First-principles data

Formula, Symmetry, Case, Functional, Result
Ni5Cu3In4, P3m1, "Pb substituting for In (next to 3 Cu, 3 In and 8 Ni), 1 in 12", r2SCAN, "a-axis length 4.266 Å; lattice constant c 10.64 Å; ⟨d_NN⟩ (dopant site, 14-fold coordination) 2.857 Å; per-atom volume change ΔV/V_0 0.802 %"
B2 PdAl, Pm-3m, "Ti substituting for Al, 1 in 16", r2SCAN, "a-axis length 3.059 Å; ⟨d_NN⟩ (dopant site, 8-fold coordination) 2.661 Å; per-atom volume change ΔV/V_0 0.750 %"
TiPd2Sb, P4/mmm, "As substituting for Sb, 1 in 8", r2SCAN, "a-axis length 4.001 Å; lattice constant c 4.118 Å; ⟨d_NN⟩ (dopant site, 12-fold coordination) 2.819 Å; per-atom volume change ΔV/V_0 -1.049 %"
Zr3In2Ga, P4/mmm, -, r2SCAN, a-axis length 3.113 Å; lattice constant c 12.91 Å; volumetric mass density 7.607 g/cm^3; average nearest-neighbor distance ⟨d_NN⟩ 3.020 Å; average distance between Ga and its 12 nearest neighbours 2.989 Å
monoclinic BeCdZn₂S₄, Cm, -, r2SCAN, a-axis length 25.23 Å; cell length b 3.789 Å; lattice constant c 6.594 Å; β (conventional cell) 95.37 °
Fe3PtN, Pm-3m, "C substituting for N, 25% C", PBEsol, "a-axis length 3.799 Å; ⟨d_NN⟩ (dopant site, 6-fold coordination) 1.897 Å; per-atom volume change ΔV/V_0 0.121 %"
In4Al2P3As3, R3, -, r2SCAN, a-axis length 7.141 Å; lattice constant c 20.44 Å
SrSiAs2O8, C2/m, -, r2SCAN, a-axis length 7.902 Å; cell length b 5.207 Å; lattice constant c 7.329 Å; volumetric mass density 4.344 g/cm^3; average nearest-neighbor distance ⟨d_NN⟩ 1.759 Å; β (conventional cell) 93.94 °
RuO2, P42/mnm, "N substituting for O, 25% N", r2SCAN, "a-axis length 4.531 Å; lattice constant c 3.058 Å; ⟨d_NN⟩ (dopant site, 3-fold coordination) 1.919 Å; per-atom volume change ΔV/V_0 0.359 %"
monoclinic ordered Mg₀.₂Cd₀.₄Hg₀.₄Te, Cm, "In_Cd (site 2 of 2), site fraction 1/6", r2SCAN, "a-axis length 15.38 Å; cell length b 4.665 Å; lattice constant c 11.35 Å; ⟨d_NN⟩ (dopant site, 4-fold coordination) 2.859 Å; per-atom volume change ΔV/V_0 1.214 %"
hexagonal WRh₃, P6₃/mmc, "Zr_W, site fraction 1/6", r2SCAN, "a-axis length 5.482 Å; lattice constant c 4.368 Å; ⟨d_NN⟩ (dopant site, 12-fold coordination) 2.760 Å; per-atom volume change ΔV/V_0 1.215 %"
tetragonal Pd₃Al, P4/mbm, "Zn_Pd (site 1 of 3), site fraction 1/24", PBEsol, "a-axis length 5.433 Å; lattice constant c 7.727 Å; ⟨d_NN⟩ (dopant site, 12-fold coordination) 2.729 Å; per-atom volume change ΔV/V_0 -0.167 %"
scheelite CaWO₄, -, "Mn_W, doped with 12.5% manganese", HSE06, "a-axis length 5.238 Å; lattice constant c 11.46 Å; ⟨d_NN⟩ (dopant site, 4-fold coordination) 1.634 Å; per-atom volume change ΔV/V_0 -0.427 %"
cubic Nb₃Ir, Pm3̄n, "Pb_Nb, site fraction 1/24", r2SCAN, "a-axis length 5.163 Å; ⟨d_NN⟩ (dopant site, 14-fold coordination) 3.042 Å; per-atom volume change ΔV/V_0 0.737 %"
monoclinic Au₂GaTe₃, Cc, "I_Te (site 3 of 3), site fraction 1/18", r2SCAN, "a-axis length 7.646 Å; cell length b 13.34 Å; lattice constant c 7.575 Å; ⟨d_NN⟩ (dopant site, 4-fold coordination) 3.079 Å; per-atom volume change ΔV/V_0 1.319 %"
triclinic NaBH₃, P1̄, "K_Na, site fraction 1/12", r2SCAN, "a-axis length 4.475 Å; cell length b 4.855 Å; lattice constant c 5.549 Å; ⟨d_NN⟩ (dopant site, 5-fold coordination) 2.541 Å; per-atom volume change ΔV/V_0 3.093 %"
trigonal MoP, P3m1, "Sn_Mo, site fraction 1/18", r2SCAN, "a-axis length 3.266 Å; lattice constant c 3.194 Å; ⟨d_NN⟩ (dopant site, 6-fold coordination) 2.606 Å; per-atom volume change ΔV/V_0 2.326 %"
trigonal GaAlBP₃, P3m1, "Ge_B (site 1 of 2), site fraction 1/6", r2SCAN, "a-axis length 3.684 Å; lattice constant c 18.29 Å; ⟨d_NN⟩ (dopant site, 4-fold coordination) 2.487 Å; per-atom volume change ΔV/V_0 2.637 %"
triclinic Ba₃Sr₃Ca₈, P1̄, -, r2SCAN, a-axis length 5.847 Å; cell length b 11.02 Å; lattice constant c 12.46 Å
monoclinic Sr₃Pd₂Ge₄, C2/m, -, r2SCAN, a-axis length 12.07 Å; cell length b 4.150 Å; lattice constant c 8.923 Å; volumetric mass density 5.743 g/cm^3; average nearest-neighbor distance ⟨d_NN⟩ 2.746 Å; β (conventional cell) 97.67 °
orthorhombic ordered In₀.₈Ga₀.₂As₀.₂Sb₀.₈, Imm2, -, r2SCAN, a-axis length 4.516 Å; cell length b 4.516 Å; lattice constant c 31.91 Å; volumetric mass density 5.567 g/cm^3; average nearest-neighbor distance ⟨d_NN⟩ 2.740 Å; minimum atomic pair distance r_min 2.690 Å
Y2TeSe, P63/mmc, "I substituting for Se, 1 in 8", r2SCAN, "a-axis length 4.178 Å; lattice constant c 14.25 Å; ⟨d_NN⟩ (dopant site, 6-fold coordination) 3.101 Å; per-atom volume change ΔV/V_0 1.684 %"
trigonal V₂W₅C₂N₅, P3m1, "Mo_W (site 4 of 5), doped with 20% molybdenum", r2SCAN, "a-axis length 2.849 Å; lattice constant c 19.52 Å; ⟨d_NN⟩ (dopant site, 6-fold coordination) 2.165 Å; per-atom volume change ΔV/V_0 -0.185 %"
PdCu3N, Pm-3m, "As substituting for N, 1 in 7", r2SCAN, "a-axis length 3.910 Å; ⟨d_NN⟩ (dopant site, 6-fold coordination) 2.228 Å; per-atom volume change ΔV/V_0 5.306 %"
orthorhombic Cd₂SnO₄, -, "vanadium incorporated on the tin sublattice, site fraction 1/4", HSE06, "a-axis length 5.544 Å; cell length b 9.892 Å; lattice constant c 3.172 Å; ⟨d_NN⟩ (dopant site, 6-fold coordination) 1.971 Å; per-atom volume change ΔV/V_0 -1.897 %"
Pt2Ag3, R-3m, "Cd substituting for Ag (next to 6 Ag and 6 Pt), 1 in 21", r2SCAN, "a-axis length 2.814 Å; lattice constant c 35.50 Å; ⟨d_NN⟩ (dopant site, 12-fold coordination) 2.842 Å; per-atom volume change ΔV/V_0 0.288 %"
triclinic RuSi₄P₄, P1, "Al_Si (site 2 of 4), site fraction 1/16", r2SCAN, "a-axis length 4.942 Å; cell length b 5.686 Å; lattice constant c 6.196 Å; ⟨d_NN⟩ (dopant site, 4-fold coordination) 2.393 Å; per-atom volume change ΔV/V_0 0.583 %"
MgSiO₃ post-perovskite, -, -, r2SCAN, a-axis length 2.684 Å; cell length b 9.080 Å; lattice constant c 6.650 Å
Ba2ZnAl2, C2/m, -, r2SCAN, a-axis length 8.344 Å; cell length b 10.45 Å; lattice constant c 4.342 Å
monoclinic RuRh₂CoAl₄, C2/m, -, r2SCAN, a-axis length 7.208 Å; cell length b 4.159 Å; lattice constant c 7.213 Å; volumetric mass density 7.716 g/cm^3; average nearest-neighbor distance ⟨d_NN⟩ 2.511 Å; average distance between Ru and its 8 nearest neighbours 2.558 Å
Na3VF6, P21/c, "Mg substituting for V, 1 in 4", r2SCAN, "a-axis length 5.453 Å; cell length b 5.711 Å; lattice constant c 9.558 Å; ⟨d_NN⟩ (dopant site, 6-fold coordination) 1.979 Å; per-atom volume change ΔV/V_0 -0.256 %"
Ga6Al2N7P, P3m1, -, r2SCAN, a-axis length 3.234 Å; lattice constant c 21.35 Å